DFT results

Within r2SCAN molecular dynamics, the recoil ejection of Al from the surface of initially adsorbate-free Al(111) slab with O added at an areal density of 7.3 nm⁻² (Al launched straight out along the surface normal, E_recoil = 7.078 eV, 8×Al-Al + 2×Al-O bonds, 0.70 Å under the highest atom, A = 0.83 nm², T = 0 K, one run) is found to have a backward pull on the Al atom 64.46 fs into the trajectory of 1.47 eV/Å, a backward pull on the Al atom 81.3 fs into the trajectory of 1.19 eV/Å, a backward pull on the Al atom 102.3 fs into the trajectory of 0.44 eV/Å and a backward pull on the Al atom 126.3 fs into the trajectory of 0.31 eV/Å.
Within r2SCAN molecular dynamics, the recoil ejection of Al from the surface of fluorinated α-Al2O3(0001) (5.1 terminal + 5.1 bridging F nm⁻²) (kick along the outward normal to Al, 5 Al-O and 1 Al-F bonds to the surface, 3.24 Å below the highest atom, 1.37 nm² cell at 0 K, one trajectory at 24.94 eV recoil) is found to have a backward pull on the Al atom 33.89 fs into the trajectory of 3.89 eV/Å, a backward pull on the Al atom 39.78 fs into the trajectory of 1.68 eV/Å, a backward pull on the Al atom 47.28 fs into the trajectory of 0.94 eV/Å, a backward pull on the Al atom 55.07 fs into the trajectory of 0.96 eV/Å, a backward pull on the Al atom 61.79 fs into the trajectory of 0.82 eV/Å and a backward pull on the Al atom 70.11 fs into the trajectory of 0.58 eV/Å.